We ran r2SCAN+U on MnCr2O4 in Pnma and found that its Cr–O nearest-neighbor distance is 1.94 angstrom and its Mn–O nearest-neighbor distance is 2.24 angstrom.

We ran r²SCAN on Sc3Ti4 in P63/m and found that its shortest Ti–Ti distance is 2.90 angstrom and its Sc–Ti nearest-neighbor distance is 3.00 angstrom.

When Sr3ScSb3 in P21/c is calculated with r2SCAN+rVV10, the Sc–Sb nearest-neighbor distance is 2.77 angstrom and the Sr–Sb nearest-neighbor distance is 3.23 angstrom.

When FrCeCuTe3 in Cmcm is calculated with r2SCAN+rVV10, the Cu–Te nearest-neighbor distance is 2.61 angstrom, the Ce–Te nearest-neighbor distance is 3.03 angstrom and the Fr–Te nearest-neighbor distance is 3.84 angstrom.

We ran r²SCAN on BaPtZn in Pnma and found that its Pt–Zn nearest-neighbor distance is 2.56 angstrom and its Ba–Pt nearest-neighbor distance is 3.22 angstrom.

We ran r²SCAN on LiGaCl4 in P21/c and found that its Ga–Cl nearest-neighbor distance is 2.16 angstrom and its Li–Cl nearest-neighbor distance is 2.47 angstrom.

When C8H20Cu3N2O14P4 in P-1 is calculated with r2SCAN+rVV10, the H–O nearest-neighbor distance is 0.99 angstrom, the N–H nearest-neighbor distance is 1.04 angstrom, the H–C nearest-neighbor distance is 1.09 angstrom, the C–O nearest-neighbor distance is 1.44 angstrom, the P–O nearest-neighbor distance is 1.52 angstrom and the Cu–O nearest-neighbor distance is 1.91 angstrom.

When NpRhIr2B2 in Cmmm is calculated with r²SCAN, the Ir–B nearest-neighbor distance is 2.21 angstrom, the Rh–B nearest-neighbor distance is 2.21 angstrom and the shortest Np–Np distance is 3.07 angstrom.

We ran r²SCAN on Fe5RuAl6 in P2/m and found that its shortest Fe–Fe distance is 2.44 angstrom, its Fe–Al nearest-neighbor distance is 2.45 angstrom and its Ru–Al nearest-neighbor distance is 2.49 angstrom.

When YHgIn2 in P4/mmm is calculated with r²SCAN, the Hg–In nearest-neighbor distance is 3.23 angstrom and the Y–In nearest-neighbor distance is 3.23 angstrom.

We ran r2SCAN+U on Ag2ZnFeO4 in P2/m and found that its Fe–O nearest-neighbor distance is 1.93 angstrom, its Ag–O nearest-neighbor distance is 2.04 angstrom and its Zn–O nearest-neighbor distance is 2.08 angstrom.

We ran r²SCAN on LaZn2Ga5 in Immm and found that its Zn–Ga nearest-neighbor distance is 2.49 angstrom and its La–Ga nearest-neighbor distance is 3.33 angstrom.

When Nb2CoAl3 in P63/mmc is calculated with r²SCAN, the Co–Al nearest-neighbor distance is 2.45 angstrom and the shortest Nb–Nb distance is 2.82 angstrom.

We ran r²SCAN on Ag2Al3 in R-3m and found that its shortest Al–Al distance is 2.76 angstrom and its Ag–Al nearest-neighbor distance is 2.77 angstrom.

We ran r²SCAN on Sc3RhZn8 in R3m and found that its shortest Zn–Zn distance is 2.50 angstrom, its Sc–Rh nearest-neighbor distance is 2.75 angstrom and its Sc–Zn nearest-neighbor distance is 2.88 angstrom.

We ran r²SCAN on Na3Sc2ZrS6 in C2/m and found that its Zr–S nearest-neighbor distance is 2.60 angstrom, its Sc–S nearest-neighbor distance is 2.61 angstrom and its Na–S nearest-neighbor distance is 2.84 angstrom.